crystal & symmetry & case & functional & remark & result \\
\hline
molybdenum vanadium platinum selenide (MoVPt₂Se₈) & P2, monoclinic & - & PBEsol+DMFT & - & maximum long-time d-shell magnetic moment in the paramagnetic phase 0.962 Bohr magnetons; maximum equal-time d-shell moment 2.032 Bohr magnetons \\
LaAlSiO5 & C2/c & - & HSE06 & - & formation energy -3.31 eV per atom \\
cesium chromium fluoride (Cs₂CrF₆) & Fm3̄m, cubic & (110) face, t_film = 6.3 Å & r2SCAN & - & net spin moment 0.22 μB/atom \\
scandium indium gallium nitride (ScInGaN₃) & P3m1, trigonal & neutral Sc vacancy (site 1 of 2), 36 atoms per supercell & r2SCAN & doubtful: the moment doesn't fit the electron count, so bands are partly filled on this k-mesh & total spin moment ms of the cell 2.866 Bohr magnetons; largest local spin magnetic moment μ_spin 0.716 Bohr magnetons \\
NiBiSe & P213 & (001) surface, 12.3 Å film & r2SCAN & - & average nearest-neighbor distance ⟨dNN⟩ 2.492 Å; extent of the slab's atomic coordinates along the surface normal 10.98 Å; shortest interatomic distance 2.398 Å \\
Mg-Mn-Sn compound MgMnSn₄ & Fmmm, orthorhombic & neutral interstitial Mn, 24 atoms per supercell & HISS & - & density of states within about 0.4 eV of the Fermi energy 0.373 states/eV per atom; spin polarization around the Fermi energy -1.07 %; total spin moment ms of the cell 4.132 Bohr magnetons; largest local spin magnetic moment μ_spin 4.230 Bohr magnetons \\
Cd₄Hg₃S₆Se & R3m, rhombohedral & neutral Hg vacancy (next to 1 S and 3 Se), 42-atom supercell, elemental reference states & LDA & doubtful: it includes the strain energy of another functional's geometry & E_form 2.52 eV \\
barium zinc arsenide (Ba₂ZnAs₂) & C2/c, monoclinic & Au-for-Zn substitution, 1 in every 6 substituted & r2SCAN & doubtful: the moment doesn't fit the electron count, so bands are partly filled on this k-mesh & calculated maximum bandgap in the neighbourhood of the Fermi energy 0.819 eV; calculated electronic gap between occupied and empty levels 0.000 eV \\